- CaSr4Ba7 (P-3m1): DFT (r2SCAN) mean atomic volume 59.7 A^3/atom
- Ga3CdLa (F222): DFT (r2SCAN) mean atomic volume 21.4 A^3/atom
- AlTa (P63/mmc): DFT (r2SCAN) mean atomic volume 17.0 A^3/atom
- Zr6Ga2P (P-62m): N12 mean atomic volume 19.4 A^3/atom
- PtTaGe (P21/m): SOGGA mean atomic volume 15.7 A^3/atom
- NbAuAl (P-6m2): SevenNet-l3i5 (machine-learned potential) mean atomic volume 17.0 A^3/atom
- SnPb3O (Pm-3m): DFT (LDA) mean atomic volume 24.6 A^3/atom
- SnNbY (P4/nmm): DFT-PBEsol mean atomic volume 23.2 A^3/atom